First-principles data

Compound	Case	Method	Remark	Result
Ta(110) with 0.8 Cl/nm² on the terrace	etch step *TaOCl2 + *Cl → TaOCl3(g) (the Ta is an adatom, and takes Cl from the terrace), surface unit cell of 1.23 nm²	r²SCAN+rVV10	-	Bader charge of the reacting Ta atom in the activated complex 1.18 e; Bader charge of the reacting Cl atom in the activated complex -0.72 e
(101) face of α-cristobalite (SiO2) bearing 4.9 single silanols (≡Si–OH) per square nanometre	reaction O-TaCl2(OH)2* + H2O → O-TaCl(OH)3* + HCl (co-reactant's ligand exchange; following O-H* + TaCl5 → O-TaCl4* + HCl and then O-TaCl4* + H2O → O-TaCl3(OH)* + HCl and then O-TaCl3(OH)* + H2O → O-TaCl2(OH)2* + HCl; the grafted Ta is bonded to one O and one OH of the surface), 1.63 nm² surface cell	r²SCAN+rVV10	the saddle may be that of another motion; charges from the smooth valence density	atoms-in-molecules (Bader) charge on the reacting tantalum in the activated complex 2.90 e; atoms-in-molecules (Bader) charge on the reacting chlorine in the activated complex -0.51 e; atoms-in-molecules (Bader) charge on the reacting oxygen in the activated complex -1.25 e; atoms-in-molecules (Bader) charge on the reacting hydrogen in the activated complex 0.46 e